Formula	Symmetry	Case	Functional	Remark	Result
polar orthorhombic (Pca21) HfO2 with Sc on 6.25% of the cation sites and compensating vacancies on 1.56% of the O sites	-	(001) film at +1% biaxial strain, one quasi-random Hf30Sc2O63 cell	r2SCAN+rVV10	-	effective coordination number around Sc 6.2; mean bond length around Sc 2.143 angstrom; effective coordination number around Hf 6.7; mean bond length around Hf 2.135 angstrom; effective coordination number around O 3.4; mean bond length around O 2.135 angstrom
aqueous cleavage of the Si-O bond of SiH-O at a corner of the cage Si4O6, whose other corners bear H (a cluster model of hydrogen silsesquioxane) by water (helped by H3PO4)	-	3 further explicit waters, etchant at 1 mol/L, an alternative to the lowest path found, associative path	ωB97M-V/C-PCM//B3LYP-D4	this method missed its lab check	activation free energy at 25 °C (largest rise from the reactants or any earlier minimum) 65.3 kJ/mol
Cu3Ba2P4	Ibam	r2SCAN structure, axes c < a < b	PBEsol	-	average carrier speed at the Fermi level 4.92 ×10⁵ m/s
gas-phase electron-impact dissociative ionization CH3CF3 + e⁻ → CH3⁺ + CF3 + 2e⁻	-	parent molecule: 1,1,1-trifluoroethane	ωB97M-V//ωB97X-D3(BJ)	-	0 K thermochemical threshold energy 14.16 eV
alpha-quartz SiO2	P3221	N on O's site, net spin 2 μB at charge +1 and 1 μB at charge 0	HISS	such values missed their lab check	E_em^vert (e⁻ capture, initial q = +1) 5.26 eV; vertical excitation energy from the defect level to the CBM, initial charge state 0 8.55 eV; E_em for hole capture at q = 0 (vertical, if radiative) 0.42 eV; vertical photoionisation energy for hole release from charge state +1 3.71 eV
clean NiSi(010) surface (indexed in Pnma with b as the shortest axis)	-	C atom (in CH3Al; bonded to 3 H and Al) of reacted AlHMe2 (split into CH4Al (on Ni and Si) and CH3 (on Si)), coverage 0.89 per nm²	PBEsol ΔSCF on r2SCAN+rVV10 geometries	not checked against measurements; the thin slab distorts; the surface is metastable, as it has a lower form; other products may be lower	core-level C 1s binding-energy shift (relative to C bonded to 3 H and Al in gaseous AlHMe2, after adding the adsorbate-free surface's work function) -1.97 eV
clean TiN(100)	-	MoCl5 adsorbed on a full inhibitor layer of butylphosphonic acid (bound by BuPO3H2 → PC4H10O3* + ½ H2; 5.6 per nm²), 1.78 nm² cell	transition-state theory on rev-vdW-DF2//r2SCAN+rVV10	not checked against measurements; the adsorbed precursor is ionized, so this holds only at about one per cell; with estimated vibrations	activation energy for molecular desorption from the Arrhenius equation at 400 °C 0.82 eV; common logarithm of k_des in s⁻¹ for the molecularly adsorbed species leaving intact at 250 °C 8.9; common logarithm of k_des in s⁻¹ for the molecularly adsorbed species leaving intact at 400 °C 10.7; common logarithm of k_des in s⁻¹ for the molecularly adsorbed species leaving intact at 550 °C 11.8
dissociative electron capture by gaseous SnCl(NH2)3 to give Sn(NH2)3⁻ and atomic chlorine	-	-	r2SCAN-D4//ωB97X-D3(BJ)	not checked against measurements	0 K thermochemical threshold energy 1.94 eV
a bilayer of α-In2Se3 (fourfold side down) midway between AbBcA BaAcB and AbBcA CbBaC stacking	-	sites lettered from the bottom, anions in capitals	HSE06-D3(BJ) on r2SCAN+rVV10 geometries	not checked against measurements; a layer's own planes slip at some shifts, so it may keep its form only by symmetry	electrostatic potential step Δφ across the slab (vacuum above minus below) -2772.4 mV
wurtzite aluminum nitride	-	Al-site Mg, charge 0, spin 1/2, about C3v symmetry, nucleus: N with 3 Al at 1.84 to 1.88 Å and 1 Mg at 1.99 Å, 3.33 Å from the atom with the most spin, mean of 3 alike	PBEsol on HSE06 geometries	-	a_iso(¹⁴N) 0.81 MHz; ¹⁴N anisotropic hyperfine constant b (A∥ = a + 2b) 2.39 MHz; net spin within the atom's Voronoi cell 0.048 electrons
free pair of neutral krypton and rhodium atoms	-	lowest electronic state found, positive if the Rh end is positive	scalar-relativistic r2SCAN	-	μ at 2.2 Å separation -0.16 D; μ at 2.4 Å separation -0.56 D; μ at 2.6 Å separation -2.24 D; μ at 2.8 Å separation -1.82 D; μ at 3 Å separation -1.41 D
gas-phase dissociative ionization e⁻ + SiF3(hfac) → SiF3 + hfac⁺ (rearranged) + 2 e⁻	-	hfac: hexafluoroacetylacetonato	B2GP-PLYP-D3(BJ)//ωB97X-D3(BJ)	not checked against measurements	0 K thermochemical threshold energy 14.72 eV
polar orthorhombic (Pca21) ZrO2 with Lu on 6.25% of the cation sites and compensating vacancies on 1.56% of the O sites	-	stress-free, one quasi-random Zr30Lu2O63 cell, lowest unconstrained path found for polarization reversal in 32 formula units	HSE06 on r2SCAN+rVV10 geometries	-	calculated E_g (at the transition state) 5.33 eV
amorphous HfO2 with 6.7 OH per 100 Å² of surface	-	reaction O-H* + HfCl4 → O-HfCl3* + HCl at a full inhibitor layer of aniline (bound by aniline + OH* → C6H6N* + H2O; 4.2 per nm²), 1.19 nm² cell	r2SCAN+rVV10	one patch of a glass that a learned potential made	d(H–Cl) of the reacting pair at the TS 1.55 angstrom; d(Hf–O) of the reacting pair at the TS 2.16 angstrom; d(O–H) of the reacting pair at the TS 1.19 angstrom; d(Hf–Cl) of the reacting pair at the TS 3.48 angstrom
C15 Laves phase Pd2Ba	-	r2SCAN structure	LAK	-	areal ballistic conductance for transport normal to the (001) plane 0.125 ×10¹⁵ S/m²; areal ballistic conductance for transport normal to the (110) plane 0.127 ×10¹⁵ S/m²; areal ballistic conductance for transport normal to the (111) plane 0.131 ×10¹⁵ S/m²
amorphous In-Zn-O with In:Zn = 1:1	-	In atom (bonded to 6 O; 3.96 Å from the defect) at an O vacancy (charge 0; the missing O was bonded to 2 In and 2 Zn; nearest metals Zn at 1.6 Å, In at 2.0 Å, Zn at 2.1 Å, In at 2.3 Å and Zn at 3.4 Å)	r2SCAN	not checked against measurements; a learned potential made the glass; it may ionize in a larger cell; with the core hole its sign may differ	initial-state contribution to the In 1s binding energy shift from the average over In atoms in the defect-free film 0.26 eV; initial-state ΔBE(In 1s) vs. the same atom without the defect 0.05 eV
adlayer of HfCp on Si-terminated HfSi(210) (axes b < c < a)	-	1.07 nm² cell	optB88-vdW//rev-vdW-DF2	not checked against measurements; a forced packing, past saturation	E_f per adsorbate at 5.6 nm⁻² (average, referenced to Hf(s), CH4(g) and H2(g)) 5.29 eV
clean Mo(110)	-	surface Mo atom (bonded to 14 Mo; 2.1 Å below the surface's top heavy atom; one of 16 alike)	r2SCAN ΔSCF on r2SCAN+rVV10 geometries	-	E_B(Mo 3d5/2) (E_F = 0, calibrated to one experimental line) 228.03 eV; Mo 3d5/2 core-level shift with respect to the substrate line 0.14 eV; initial-state contribution to the substrate-referenced molybdenum 3d5/2 binding-energy shift 0.07 eV; Mo 3d5/2 core-level shift from the substrate line (final-state part only) 0.07 eV
wurtzite GaN containing 8.33 at.% lutetium relative to total cations	-	(0001) film at -2% biaxial strain, one quasi-random Ga44Lu4N48 cell, lowest unconstrained path found for polarization reversal in 48 formula units	PBEsol	not checked against measurements	ferroelectric switching energy barrier 109.2 meV per formula unit
amorphous indium gallium oxide (1:2 In:Ga) with one O replaced by N	-	mean over sites	r2SCAN	a learned potential made the glass; not checked against measurements, and a related check on crystals missed	ε(+1/-1) − E_v 0.97 eV
the reaction RhCl(PF3)2* → RhCl(PF3)* + PF3* on Si-terminated MnP-type RhSi(011) (axes b < a < c)	-	-	harmonic transition-state theory on r2SCAN+rVV10//rev-vdW-DF2	the same calculation in rev-vdW-DF2 missed its lab check on barriers; it probably has a faster way to split	log10 k_f(200 °C) in s⁻¹ 3.2; log10 k_f(300 °C) in s⁻¹ 4.8; log10 k_f(400 °C) in s⁻¹ 5.9; common logarithm of the rate constant of the back reaction in s⁻¹ per site, at 300 °C and unit coverages 6.9; log10 of the reactive uptake coefficient per gas-surface collision at T = 300 °C 0.0
amorphous In-Zn-O with In:Zn = 2:1	-	O vacancy (charge +1; the missing O was bonded to 2 In and 1 Zn; nearest metals Zn at 2.0 Å, In at 2.0 Å, In at 2.0 Å, In at 3.6 Å and Zn at 3.6 Å)	HSE06 on r2SCAN geometries	not checked against measurements; a learned potential made the glass; the structure isn't a minimum in HSE06; it may ionize in a larger cell; this form is never the stable one in HSE06	rms EPR linewidth ΔB_rms (whole pattern, In, Ga and H hyperfine structure) 444.9 mT; square root of the second central moment of the full EPR spectrum due to In, Ga and H hyperfine interactions without the nucleus contributing most 23.0 mT; spin-density participation ratio normalised to a cell of about 170 atoms 0.031
0.25 ML O(fcc)/Ir(111)-(2×2)	-	intact adsorbed BH3, coverage 0.98 per nm²	r2SCAN on r2SCAN+rVV10 geometries	at best metastable, as a reacted form is lower	work function with the adsorbate present 5.41 eV
t-Hf0.5Zr0.5O2 (110) slab in vacuum (P42/nmc, 6 cation layers)	-	indexed on a 3.6 × 3.6 × 5.2 Å cell, Hf and Zr in alternate planes, in-plane lattice relaxed, with areas as cut, bare	r2SCAN on r2SCAN+rVV10 geometries	not checked against measurements	surface energy per unit area (mean of both faces) 1.86 J/m2; E_rel (reference: bulk monoclinic P21/c) 621.0 meV per cation; E_rel of the parent crystal (reference: bulk monoclinic P21/c) 114.1 meV per cation; magnitude of the vacuum-level step across the film 0.01 eV